Calculated properties

Formula & System & Functional & Remark & Binding energy Eb of the sulfur 2p3/2 level with respect to the vacuum level of the surface without adsorbates (calibrated to one measured line) [eV] \\
\hline
SiO2(101) (α-cristobalite, OSiMe3: 2.4 nm⁻², OH: 2.4 nm⁻²) & S atom (bonded to O of the surface; accepting 2 H bonds from O) of adsorbed atomic S, at a coverage of 0.61/nm² & r²SCAN ΔSCF on r²SCAN+rVV10 geometries & its lab check passed, but had no case like this; one of several forms of this termination; at best metastable, as a reacted form is lower; less sure, as electrons probably drifted into a level that the hole pulls down & 167.70 \\